{"compound": "wurtzite gallium nitride", "space_group": "P6_3mc", "system": "complex of interstitial Li and a Be dopant on a Ga site (Li(i)–Be(Ga)), charge state 0", "method": "r2SCAN meta-GGA", "remark": "such values missed their lab check, which had only other elements", "gallium 2p initial-state chemical shift in binding energy, referenced to the perfect lattice and averaged over the 2 atoms in the lower-valued of 2 distinct sets lying 2.7 Å from the centre of the defect [eV]": 0.10, "gallium 2p initial-state chemical shift in binding energy, referenced to the perfect lattice and averaged over the 2 atoms in the higher-valued of 2 distinct sets lying 2.7 Å from the centre of the defect [eV]": 0.26, "Ga 2p binding energy shift relative to defect-free bulk in the initial-state approximation (single atom 3.6 Å from the defect centre) [eV]": 0.17, "Ga 2p binding energy shift relative to defect-free bulk in the initial-state approximation (single atom 3.9 Å from the defect centre) [eV]": -0.11, "Ga 2p binding energy shift relative to defect-free bulk in the initial-state approximation (single atom 4.0 Å from the defect centre) [eV]": -0.12}